{"compound": "second intermediate in the aqueous cleavage of the Mo-O bond of MoO2(OH)-OMoO2OH (a cluster model of MoO3) by two HF", "system": "3 further explicit waters, etchant at 1 mol/L, its parts already together, a path on which the metal first binds the new group; at this point: with the bond whole and a new group other than water on the metal", "method": "ωB97M-V/SMD//B3LYP-D4", "Mo-O Wiberg bond order (bond to the leaving group)": 0.54, "intrinsic atomic orbital charge on the central Mo [e]": 1.95, "intrinsic atomic orbital charge on the leaving O [e]": -0.79}
{"compound": "third transition state in the aqueous cleavage of the Mo-O bond of MoO2(OH)-OMoO2OH (a cluster model of MoO3) by HF with H3O⁺", "system": "3 further explicit waters, etchant at 1 mol/L, its parts already together, a path on which the metal first binds the new group; at this point: Mo-O breaks", "method": "ωB97M-V/SMD//B3LYP-D4", "Mo-O Wiberg bond order (bond to the leaving group)": 0.03, "intrinsic atomic orbital charge on the central Mo [e]": 1.96, "intrinsic atomic orbital charge on the leaving O [e]": -0.76}
{"compound": "the third intermediate in the aqueous cleavage of the Mo-O bond of MoO2(OH)-OMoO2OH (a cluster model of MoO3) by two HF", "system": "3 further explicit waters, etchant at 1 mol/L, its parts already together, a path on which the metal first binds the new group; at this point: with the bond whole and a new group other than water on the metal", "method": "ωB97M-V/SMD//B3LYP-D4", "Mo-O Wiberg bond order (bond to the leaving group)": 0.16, "intrinsic atomic orbital charge on the central Mo [e]": 1.97, "intrinsic atomic orbital charge on the leaving O [e]": -0.80}
{"compound": "second transition state in the aqueous cleavage of the Mo-O bond of MoO2(OH)-OMoO2OH (a cluster model of MoO3) by H2O2 (keeping its O-O bond)", "system": "3 further explicit waters, etchant at 1 mol/L, a path on which the metal first binds the new group; at this point: H transfer", "method": "ωB97M-V/SMD//B3LYP-D4", "Mo-O Wiberg bond order (bond to the leaving group)": 0.52, "intrinsic atomic orbital charge on the central Mo [e]": 1.92, "intrinsic atomic orbital charge on the leaving O [e]": -0.84}